Q: What does r2SCAN+rVV10 give for atomic H adsorbed on amorphous Si3N4 with 4.3 NH2 and 4.3 NH per nm² (0.86 adsorbates per nm²) (remark: a self-trapped state could be lower; one small patch, and a learned potential made the glass; the surface is metastable, as it has a lower form)?
A: The E_ads,nl (nonlocal dispersion part of the adsorption energy) is -0.11 eV, the change in zero-point energy upon adsorption is 0.31 eV and the highest harmonic wavenumber of the adsorbate is 2866 cm-1.